Computed values

## bixbyite Y2O3, nickel interstitial (Ni_{i})
r2SCAN meta-GGA results
remark: may be far off, from a poor partition
Bader charge of the Ni atom (defect charge -2): -0.36 e

## NiF2(110), top Ni atom (originally bonded to 5 F) carrying 2 Br (the surface has 2 F fewer), 1.20 nm² cell
r2SCAN+rVV10 results
Bader charge of the Ni atom: 1.32 e
total Bader charge of the ligands: -0.93 e
outward displacement of the Ni atom: 0.07 Å
length of the Ni atom's shortest bond to the surface: 1.98 Å
number of the Ni atom's remaining bonds to the surface: 4

## rhombohedral Bi2Se3, nickel interstitial (Ni_{i})
r2SCAN+rVV10 results
Bader charge of the Ni atom (defect charge +2): 0.72 e
Bader charge of the Ni atom (defect charge +1): 0.42 e
Bader charge of the Ni atom (defect charge 0): 0.19 e

## α-As2Se3, nickel dopant on an arsenic site (NiAs), 4e Wyckoff site, 3 Se neighbours, mean distance 2.42 Å
r2SCAN+rVV10 results
remark: this charge state isn't settled
Bader charge of the Ni atom (defect charge +1): 0.51 e